{"compound": "Si dangling bond (backed by two Si and one O) with B in place of the Si near the interface of HfO2/SiO2 on Si(001)", "system": "interface 4 (lower Si(001) face in contact with SiO₂), 0.5 Å into the Si", "method": "HISS", "remark": "one site in one model; not checked against measurements", "passivation reaction energy (negative if exothermic) exchanging atoms with α-rhombohedral B and Si (Fermi level at mid-gap of Si) [eV]": -0.30}
{"compound": "Si dangling bond (backed by three O) with B in place of the Si near the interface of SiO2 on Si0.5Ge0.5(001) strained to Si", "system": "3.2 Å into the a-SiO₂ from interface 2", "method": "r²SCAN", "remark": "one site in one model; not checked against measurements", "passivation reaction energy (negative if exothermic) exchanging atoms with α-rhombohedral B and Si (Fermi level at mid-gap of Si0.5Ge0.5) [eV]": -0.96}